{"formula": "Pd2AgSn", "sg": "P4/mmm", "case": "neutral Pd-on-Sn antisite, 32-atom cell", "xc": "r²SCAN", "remark": "doubtful: it relaxed to a cell whose proportions differ from the given one's by over 8%", "electronic DOS in a window of about ±0.4 eV centered on the Fermi energy [states/eV per atom]": 0.389}
{"formula": "MgGa", "sg": "P-1", "xc": "r²SCAN", "electronic DOS in a window of about ±0.4 eV centered on the Fermi energy [states/eV per atom]": 0.290}